First-principles data

## Al<sub>2</sub>Cu (space group Cmcm), neutral vacancy on the aluminum sublattice (next to 8 Al and 4 Cu), 36-atom cell, Al-rich
DFT-PBEsol results
formation energy: 0.53 eV

## Mg2Hg2S3Se (space group R3m), (11-20) surface, 8.4 Å film
PBE+D3(BJ) results
calculated smallest direct gap: 1.661 eV

## GaInTe<sub>2</sub> (space group Pm), neutral vacancy on the indium sublattice (site 3 of 3), 24-atom cell
DFT-r2SCAN results
density of states within about 0.4 eV of the Fermi level: 0.337 states/eV per atom

## CdMn<sub>2</sub>Si (space group P4/mmm)
PET-OMat-S (machine-learned potential) results
remark: without LO-TO splitting
highest zone-center phonon frequency: 330 cm⁻¹

## HfSSe, sheet
WC results
ionization potential: 5.83 eV

## MgNiF4 (space group Cmmm)
MACE-MPA-0 (machine-learned potential) results
volume: 11.4 Å³ per atom

## rock-salt HfC (space group Fm-3m), (110) surface, 4.9 Å film
DFT-PBEsol results
surface energy: 4.02 J/m²
observed: HfC (phase not stated): mean surface energy 2.13 J/m² (1723 K, multiphase equilibrium)

## PtRu<sub>3</sub>(111) (space group Pm-3m), 4.4 Å film
DFT-PBE results
work function: 5.25 eV